LaLiOSe (space group P4/nmm) by SevenNet-l3i5 (machine-learned potential) -> ΔE_f -2.44 eV per atom
Sn3S2SeTe3 (space group R3) by mBEEF (remark: doubtful: it includes the strain energy of another functional's geometry) -> ΔE_f -0.11 eV per atom
half-Heusler ScPdBi by DFT-PBEsol -> ΔE_f -0.86 eV per atom
tetragonal Ti₃NbPd₂ (space group P4/mmm, no. 123) by DFT-PBEsol -> ΔE_f -0.38 eV per atom
rhombohedral Na₂SnTeO₆ (space group R3, no. 146) by RPA@r2SCAN -> ΔE_f -1.74 eV per atom
Hg3Zn3Se5Te (space group P3m1) by DFT-HSE06 -> ΔE_f -0.52 eV per atom
orthorhombic BeHg₂Se₃ (space group Cmc2₁, no. 36) by optPBE-vdW -> ΔE_f -0.34 eV per atom
cubic AuCdCuZn (space group F4̄3m, no. 216) by PET-OMat-S (machine-learned potential) -> ΔE_f -0.08 eV per atom
tetragonal BeAg₂SiTe₄ (space group I4̄, no. 82) by PET-OMat-S (machine-learned potential) -> ΔE_f -0.17 eV per atom
rhombohedral Si₅GeP₈ (space group R3̄m, no. 166) by MACE-MPA-0 (machine-learned potential) -> ΔE_f 0.04 eV per atom
tetragonal MoRuHg (space group I4mm, no. 107) by DFT (LDA) -> ΔE_f 0.20 eV per atom
tetragonal BeHgGe₂As₄ (space group I4̄2m, no. 121) by DFT-r2SCAN -> ΔE_f -0.09 eV per atom
monoclinic Ta₂NbS₆ (space group Cm, no. 8) by DFT (LDA) -> ΔE_f -1.21 eV per atom
orthorhombic Ba₂CdO₃ (space group Immm, no. 71) by DFT-PBEsol -> ΔE_f -2.01 eV per atom
CuC2N2Te2 (space group P-1) by r2SCAN+D4 (remark: doubtful: it includes the strain energy of another functional's geometry) -> ΔE_f 0.44 eV per atom
monoclinic Zn₄Se₃Te (space group Cm, no. 8) by rev-vdW-DF2 -> ΔE_f -0.58 eV per atom
hexagonal Mo₂Co₃Ag (space group P6̄m2, no. 187) by DFT-PBEsol -> ΔE_f 0.25 eV per atom
rhombohedral SnP (space group R3m, no. 160) by r2SCAN+rVV10 -> ΔE_f 0.03 eV per atom
monoclinic Zr₂TiO (space group C2/c, no. 15) by r2SCAN+D3(BJ)-ATM -> ΔE_f -1.50 eV per atom
orthorhombic VTaP₂ (space group Pmc2₁, no. 26) by N12 -> ΔE_f -0.98 eV per atom
tetragonal MgCu₂HfTe₄ (space group I4̄2m, no. 121) by DFT-HSE06 -> ΔE_f -0.59 eV per atom
trigonal SrMgCu₂Zn₂ (space group P3̄m1, no. 164) by optB88-vdW -> ΔE_f -0.24 eV per atom
rhombohedral VB₃ (space group R3̄m, no. 166) by r2SCAN+SOC -> ΔE_f -0.42 eV per atom
monoclinic Ba₂Bi₂O₂Se₃ (space group C2/m, no. 12) by SevenNet-l3i5 (machine-learned potential) -> ΔE_f -1.52 eV per atom
cubic Y₂AgSi (space group Fm3̄m, no. 225) by WC -> ΔE_f -0.53 eV per atom
orthorhombic ScHfNO₂ (space group I2₁2₁2₁, no. 24) by MACE-MPA-0 (machine-learned potential) -> ΔE_f -2.85 eV per atom
Sr2MgP2 (space group Cmc21) by DFT-PBEsol -> ΔE_f -1.06 eV per atom
orthorhombic Mg₄SnSe₅ (space group Immm, no. 71) by MS1 -> ΔE_f -1.08 eV per atom
ZrAlSe (space group P4/nmm) by SCAN+rVV10 -> ΔE_f -0.97 eV per atom
orthorhombic La₃Bi₂S (space group Immm, no. 71) by SG4 -> ΔE_f -1.36 eV per atom
tetragonal LaRu₂Si₂B (space group P4/mmm, no. 123) by DFT-PBEsol -> ΔE_f -0.70 eV per atom
hexagonal ScPt₂Al₃ (space group P6/mmm, no. 191) by DFT-PBEsol -> ΔE_f -0.91 eV per atom